Computed values

Crystal & Space group & Case & Theory & Remark & Result & expt. \\
\hline
C2N2Te3 & Pnma & - & LDA & - & calculated direct gap Eg,dir 1.316 eV & - \\
Al1 Ga1 N2 & P3m1, #156 & P3m1 order with 12% unlike pairs & PBEsol & - & calculated E_gap 2.43 eV & - \\
Dy1 K1 O2 & R3̄m, #166 & - & OFR2 & doubtful: the average over energy may be far from the value at the Fermi level itself, and can even change the other way & density of states within about 0.2 eV of the Fermi energy 1.046 states/eV per atom & - \\
MgAl2O4 spinel & Fd-3m & +0.75% uniaxial strain along [111] & HSE06 & - & cell parameter a 8.091 Å; mass density 3.568 g/cm³; average nearest-neighbour interatomic distance 1.921 Å; minimum first-shell coordination distance d_min of Al 1.915 Å; longest Al–neighbour distance in the first coordination sphere 1.921 Å; mean strain normal to the load axis -0.145 % & MgAl2O4 (spinel, Fd-3m): a = 8.081 Å (single crystal, 298 K, synthetic, flux grown); unstrained MgAl2O4 (spinel, Fd-3m): density 3.583 g/cm³ (at STP) \\
Sc4Li4Te7Se & R3m & - & GW (G0W0@r2SCAN) & - & calculated E_gap 1.47 eV & - \\
Lu1 Ni1 Pt2 & P4/mmm, #123 & - & PBEsol+SOC & - & magnetic moment per atom 0.09 μ_B/atom & - \\
H1 Li1 Te1 & Pmc2₁, #26 & +2.25% biaxial strain in the (100) plane & PBEsol & doubtful & electron band mass 0.50 m₀ & - \\
RuAgCu2 & P2/m & +3.6% biaxial strain in the (001) plane & MS2 & - & density of states within about 0.2 eV of the Fermi energy 0.503 states/eV per atom; mean Fermi velocity ⟨vF⟩ 4.557 10⁵ m/s & - \\
CuInSn & R3m & - & r²SCAN & - & formation enthalpy 0.19 eV per atom & - \\
Ce1 Pt2 Zn3 & P6/mmm, #191 & -1% biaxial strain in the (0001) plane & PBEsol & - & electron spin polarization in an energy window around EF 42.34 %; maximum spin magnetic moment on a single atom 0.377 Bohr magnetons; ΔE vs. the undeformed cell 1.833 meV per atom; average in-plane stress (σxx + σyy)/2 (tensile > 0) -1.751 GPa & - \\
Ag1 Co1 Ni2 Pd4 & P4mm, #99 & - & EAM (force field) & - & cell volume per atom 13.8 Å³ per atom & - \\
Al5GaP5As & Pmm2 & +6.75% shear strain between [001] and [010] & GFN1-xTB (tight binding) & - & ΔE vs. the undeformed cell 14.43 meV per atom; σ_shear 3.194 GPa & - \\